Q: What does HSE06 give for a Hg2 S4 Se1 Zn3(11-20) slab (space group R3m) (7.9 Å thick film)?
A: The ionization potential is 6.4 eV.